Crystal  Case  Method  Remark  Result
reaction Cu(hfac)* → Cu* + hfac* on Cu(111)  hfac: hexafluoroacetylacetonate  harmonic transition-state theory on optB88-vdW//rev-vdW-DF2  the same calculation in rev-vdW-DF2 missed its lab check on barriers  log10 k_fwd (s⁻¹) at 200 °C 6.4; log10 k_fwd (s⁻¹) at 300 °C 7.5; log10 k_fwd (s⁻¹) at 400 °C 8.3; lg(k_rev/s⁻¹) at 300 °C, site-normalised, unit coverages 12.1
process Mo(NH2)Br3(a) → Mo(HBr)(NH)Br2(a) on a β-Mo2N(001) slab terminated by Mo/N  -  harmonic transition-state theory on RPBE//rev-vdW-DF2  -  log10 k_fwd (s⁻¹) at 200 °C -12.4; log10 k_fwd (s⁻¹) at 300 °C -7.8; log10 k_fwd (s⁻¹) at 400 °C -4.5; log10(k_−1/s⁻¹), reverse step, T = 300 °C 9.9
reaction MoCp(CO)* → Mo(Cp)* + CO* on Mo(110)  -  harmonic transition-state theory on RPBE//rev-vdW-DF2  close to its periodic image, so may depend on the cell's size  log10 k_fwd (s⁻¹) at 200 °C 9.1; log10 k_fwd (s⁻¹) at 300 °C 10.1; log10 k_fwd (s⁻¹) at 400 °C 10.7
reaction WCp2* + H* → W(Cp)* + CpH* on W(110)  -  harmonic transition-state theory on rev-vdW-DF2  this method missed its lab check on barriers; the saddle is only one stage's, and another may be higher; DFT didn't follow the whole path  log10(kf/s⁻¹) at 200 °C, per site at unit coverages -9.7; log10(kf/s⁻¹) at 300 °C, per site at unit coverages -5.8; log10(kf/s⁻¹) at 400 °C, per site at unit coverages -3.0; lg(k_rev/s⁻¹) at 300 °C, site-normalised, unit coverages 1.7
dissociation of adsorbed CH2C(O)CHCHCHCH into adsorbed CH2C(O)CHCCHCH and H on Rh(111)  -  harmonic transition-state theory on RPBE//rev-vdW-DF2  -  log10 k_fwd (s⁻¹) at 200 °C 8.3; log10 k_fwd (s⁻¹) at 300 °C 9.2; log10 k_fwd (s⁻¹) at 400 °C 9.8; lg(k_rev/s⁻¹) at 300 °C, site-normalised, unit coverages 8.1
formation of adsorbed EtCp and SiI3 from adsorbed cyclo[C(CH2CH3)(SiI3)CHCHCHCH] on CsCl-type RuSi(110) terminated by both ruthenium and silicon  -  harmonic transition-state theory on RPBE//rev-vdW-DF2  a lower path, on which other bonds change too, may exist; only an estimate, as no saddle converged; the reactant is unbound in this method, so this means little  log10 k_fwd (s⁻¹) at 200 °C -1.2; log10 k_fwd (s⁻¹) at 300 °C 1.2; log10 k_fwd (s⁻¹) at 400 °C 2.8
dissociation of adsorbed SiF4 into adsorbed SiF3 and F on Ru(0001)  -  harmonic transition-state theory on r2SCAN+rVV10//rev-vdW-DF2  the same calculation in rev-vdW-DF2 missed its lab check on barriers; DFT didn't follow the whole path  log10 k_fwd (s⁻¹) at 200 °C 6.5; log10 k_fwd (s⁻¹) at 300 °C 7.5; log10 k_fwd (s⁻¹) at 400 °C 8.1; lg(k_rev/s⁻¹) at 300 °C, site-normalised, unit coverages 6.4; reactive sticking coefficient at 300 °C (log10) -4.7
reaction cod* → cyclo[CCH2CH2CHCHCH2CH2CH]* + H* on Si-terminated IrSi(011) (axes b < a < c)  cod: 1,5-cyclooctadiene  harmonic transition-state theory on rev-vdW-DF2  this method missed its lab check on barriers  log10 k_fwd (s⁻¹) at 200 °C 4.1; log10 k_fwd (s⁻¹) at 300 °C 5.7; log10 k_fwd (s⁻¹) at 400 °C 6.8; lg(k_rev/s⁻¹) at 300 °C, site-normalised, unit coverages 8.3; reactive sticking coefficient at 300 °C (log10) 0.0
*CH2CHCHC → *CHCHCHC + *H on the Co/Si-terminated CoSi(100) facet  -  harmonic transition-state theory on optB88-vdW//rev-vdW-DF2  the same calculation in rev-vdW-DF2 missed its lab check on barriers  log10 k_fwd (s⁻¹) at 200 °C 9.8; log10 k_fwd (s⁻¹) at 300 °C 10.4; log10 k_fwd (s⁻¹) at 400 °C 10.7; lg(k_rev/s⁻¹) at 300 °C, site-normalised, unit coverages 9.4
the reaction TiCpCl3* → TiCpCl2* + Cl* on Si-terminated C49-TiSi2(021) (axes a < c < b)  -  harmonic transition-state theory on optB88-vdW//rev-vdW-DF2  the same calculation in rev-vdW-DF2 missed its lab check on barriers; DFT didn't follow the whole path  log10 k_fwd (s⁻¹) at 200 °C 10.6; log10 k_fwd (s⁻¹) at 300 °C 10.9; log10 k_fwd (s⁻¹) at 400 °C 11.1; reactive sticking coefficient at 300 °C (log10) -2.0
the reaction (Cp)* → cyclo[CCHCHCHCH]* + H* on Si-terminated Mo3Si(110)  -  harmonic transition-state theory on r2SCAN+rVV10//rev-vdW-DF2  the same calculation in rev-vdW-DF2 missed its lab check on barriers  log10 k_fwd (s⁻¹) at 200 °C 3.4; log10 k_fwd (s⁻¹) at 300 °C 5.0; log10 k_fwd (s⁻¹) at 400 °C 6.2; lg(k_rev/s⁻¹) at 300 °C, site-normalised, unit coverages 4.9
reaction Al(CH3CH(CH2)CH3)2(dmap)* → Al(CH3CH(CH2)CH3)2* + dmap* on Al/Ni-terminated NiAl(110)  dmap: 1-dimethylamino-2-propoxide  harmonic transition-state theory on rev-vdW-DF2  this method missed its lab check on barriers; only an estimate, as no saddle converged  log10 k_fwd (s⁻¹) at 200 °C 4.5; log10 k_fwd (s⁻¹) at 300 °C 6.1; log10 k_fwd (s⁻¹) at 400 °C 7.2; lg(k_rev/s⁻¹) at 300 °C, site-normalised, unit coverages 8.1; reactive sticking coefficient at 300 °C (log10) 0.0
reaction Ta((CH3)3CN)(NH3)* → Ta((CH3)3CN)(NH2)* + H* on N-terminated ε-TaN(10-11)  -  harmonic transition-state theory on r2SCAN+rVV10//rev-vdW-DF2  the same calculation in rev-vdW-DF2 missed its lab check on barriers  log10 k_fwd (s⁻¹) at 200 °C 7.3; log10 k_fwd (s⁻¹) at 300 °C 8.3; log10 k_fwd (s⁻¹) at 400 °C 8.9; lg(k_rev/s⁻¹) at 300 °C, site-normalised, unit coverages -7.3
reaction Ir(Me-amd)(CO)2* → Ir(CO)2* + Me-amd* on Al/Ir-terminated IrAl(110)  Me-amd: N,N'-dimethylacetamidinate  harmonic transition-state theory on rev-vdW-DF2  this method missed its lab check on barriers  log10 k_fwd (s⁻¹) at 200 °C 10.6; log10 k_fwd (s⁻¹) at 300 °C 10.9; log10 k_fwd (s⁻¹) at 400 °C 11.2; lg(k_rev/s⁻¹) at 300 °C, site-normalised, unit coverages 6.5; reactive sticking coefficient at 300 °C (log10) 0.0
the reaction NH3* + Cl* → NH2* + HCl* on Ir(111)  -  harmonic transition-state theory on RPBE//rev-vdW-DF2  -  log10(kf/s⁻¹) at 200 °C, per site at unit coverages -5.6; log10(kf/s⁻¹) at 300 °C, per site at unit coverages -2.5; log10(kf/s⁻¹) at 400 °C, per site at unit coverages -0.3; lg(k_rev/s⁻¹) at 300 °C, site-normalised, unit coverages 8.1
Al(CH3CH(CH2)CH3)(CH3)(ad) dissociation to Al(CH3CH(CH2)CH3)(ad) + CH3(ad) over Al3Ti(110) with Al termination  -  harmonic transition-state theory on optB88-vdW//rev-vdW-DF2  the same calculation in rev-vdW-DF2 missed its lab check on barriers; no saddle, as the path falls straight to the products  log10 k_fwd (s⁻¹) at 200 °C 11.3; log10 k_fwd (s⁻¹) at 300 °C 11.4; log10 k_fwd (s⁻¹) at 400 °C 11.5; lg(k_rev/s⁻¹) at 300 °C, site-normalised, unit coverages 11.1
SiHI2* → SiI2* + H* on Si-terminated TiSi(210) (b < c < a)  -  harmonic transition-state theory on optB88-vdW//rev-vdW-DF2  the same calculation in rev-vdW-DF2 missed its lab check on barriers; a bond is so stretched that an adsorbate may be little more than its pieces; the barrier may be far too high, as the path may not begin at the reactant's lowest pose  log10 k_fwd (s⁻¹) at 200 °C 6.7; log10 k_fwd (s⁻¹) at 300 °C 7.8; log10 k_fwd (s⁻¹) at 400 °C 8.7; lg(k_rev/s⁻¹) at 300 °C, site-normalised, unit coverages 9.1
surface reaction Si2H6(ads) + Br(ads) → SiH3SiH2(ads) + HBr(ads) on Si-terminated hexagonal MoSi2(10-11)  -  harmonic transition-state theory on RPBE//rev-vdW-DF2  the surface itself rearranges  log10(kf/s⁻¹) at 200 °C, per site at unit coverages -5.7; log10(kf/s⁻¹) at 300 °C, per site at unit coverages -2.6; log10(kf/s⁻¹) at 400 °C, per site at unit coverages -0.4
the reaction CHC* → CH* + C* on Si-terminated MnP-type RhSi(011) (axes b < a < c)  -  harmonic transition-state theory on optB88-vdW//rev-vdW-DF2  the same calculation in rev-vdW-DF2 missed its lab check on barriers  log10 k_fwd (s⁻¹) at 200 °C -14.2; log10 k_fwd (s⁻¹) at 300 °C -9.4; log10 k_fwd (s⁻¹) at 400 °C -6.0; lg(k_rev/s⁻¹) at 300 °C, site-normalised, unit coverages 3.7
reaction Ta(N(CH3)2)* + H* → Ta* + HN(CH3)2* on Si-terminated TaSi2(10-12)  -  harmonic transition-state theory on optB88-vdW//rev-vdW-DF2  the same calculation in rev-vdW-DF2 missed its lab check on barriers; the saddle is only one stage's, and another may be higher; DFT didn't follow the whole path  log10(kf/s⁻¹) at 200 °C, per site at unit coverages -7.9; log10(kf/s⁻¹) at 300 °C, per site at unit coverages -4.2; log10(kf/s⁻¹) at 400 °C, per site at unit coverages -1.7; lg(k_rev/s⁻¹) at 300 °C, site-normalised, unit coverages 7.6
*AlBr2I → *AlBrI + *Br on the Al/Sc-terminated Al3Sc(111) facet  -  harmonic transition-state theory on r2SCAN+rVV10//rev-vdW-DF2  the same calculation in rev-vdW-DF2 missed its lab check on barriers  log10 k_fwd (s⁻¹) at 200 °C 9.2; log10 k_fwd (s⁻¹) at 300 °C 9.8; log10 k_fwd (s⁻¹) at 400 °C 10.2; lg(k_rev/s⁻¹) at 300 °C, site-normalised, unit coverages 8.8; reactive sticking coefficient at 300 °C (log10) 0.0
dissociation step *CHNH → *CH + *NH on the (0001) facet of Co  -  harmonic transition-state theory on rev-vdW-DF2  this method missed its lab check on barriers; the saddle has no imaginary mode on a rigid slab  log10 k_fwd (s⁻¹) at 200 °C 4.9; log10 k_fwd (s⁻¹) at 300 °C 6.3; log10 k_fwd (s⁻¹) at 400 °C 7.3; lg(k_rev/s⁻¹) at 300 °C, site-normalised, unit coverages 2.1
dissociation step *CH3NH2 → *CH3 + *NH2 on the (111) facet of Ni  -  harmonic transition-state theory on r2SCAN+rVV10//rev-vdW-DF2  the same calculation in rev-vdW-DF2 missed its lab check on barriers  log10 k_fwd (s⁻¹) at 200 °C -6.8; log10 k_fwd (s⁻¹) at 300 °C -3.3; log10 k_fwd (s⁻¹) at 400 °C -0.9; lg(k_rev/s⁻¹) at 300 °C, site-normalised, unit coverages -6.2; reactive sticking coefficient at 300 °C (log10) -9.7
the reaction CH3C(N)NCH(CH2)CH2* → CH3C(N)NCH(CH)CH2* + H* on Al/Co-terminated CoAl(110)  -  harmonic transition-state theory on RPBE//rev-vdW-DF2  -  log10 k_fwd (s⁻¹) at 200 °C 8.7; log10 k_fwd (s⁻¹) at 300 °C 9.5; log10 k_fwd (s⁻¹) at 400 °C 10.1; lg(k_rev/s⁻¹) at 300 °C, site-normalised, unit coverages 7.5
reaction SiH2Cl2* → SiHCl2* + H* on Si-terminated ZrSi2(021) (axes c < a < b)  -  harmonic transition-state theory on optB88-vdW//rev-vdW-DF2  the same calculation in rev-vdW-DF2 missed its lab check on barriers  log10 k_fwd (s⁻¹) at 200 °C 11.2; log10 k_fwd (s⁻¹) at 300 °C 11.4; log10 k_fwd (s⁻¹) at 400 °C 11.5; lg(k_rev/s⁻¹) at 300 °C, site-normalised, unit coverages 1.6; reactive sticking coefficient at 300 °C (log10) -0.8